compound  system  functional  remark  result
a free-standing (010) film of 6 cation layers cut from monoclinic (P21/c) HfO2  with 1 × (O replaced by NH) on each face per 26 Å² cell  r2SCAN+rVV10  not checked against measurements  separation of cation layers 1 and 2 (layer 1 outermost, mean of the two faces) 2.367 Å; separation of cation layers 2 and 3 (layer 1 outermost, mean of the two faces) 2.638 Å; separation of cation layers 3 and 4 (layer 1 outermost, mean of the two faces) 2.573 Å
a free-standing (011) film of 8 cation layers cut from polar orthorhombic (Pca21) ZrO2  polar axis c, with 3 × (O replaced by NH) on each face per 38 Å² cell  r2SCAN+rVV10  not checked against measurements; it may have no barrier to the lower form; only metastable  cation sublattice layer spacing L1–L2 (L1 at the positive face of the polarization P) 1.514 Å; cation sublattice layer spacing L2–L3 (L1 at the positive face of the polarization P) 1.879 Å; cation sublattice layer spacing L3–L4 (L1 at the positive face of the polarization P) 1.876 Å; cation sublattice layer spacing L4–L5 (L1 at the positive face of the polarization P) 1.766 Å; cation sublattice layer spacing L5–L6 (L1 at the positive face of the polarization P) 1.762 Å; cation sublattice layer spacing L6–L7 (L1 at the positive face of the polarization P) 1.900 Å
a free-standing (110) film of 8 cation layers cut from monoclinic (P21/c) Hf0.5Zr0.5O2  Hf and Zr in alternate planes, with 1 × (O replaced by 2 F) on each face per 38 Å² cell  r2SCAN+rVV10  not checked against measurements  out-of-plane distance between metal-ion layers 1 and 2, numbered from the termination with the higher vacuum level 1.407 Å; out-of-plane distance between metal-ion layers 2 and 3, numbered from the termination with the higher vacuum level 2.174 Å; out-of-plane distance between metal-ion layers 3 and 4, numbered from the termination with the higher vacuum level 1.487 Å; out-of-plane distance between metal-ion layers 4 and 5, numbered from the termination with the higher vacuum level 2.135 Å; out-of-plane distance between metal-ion layers 5 and 6, numbered from the termination with the higher vacuum level 1.487 Å; out-of-plane distance between metal-ion layers 6 and 7, numbered from the termination with the higher vacuum level 2.170 Å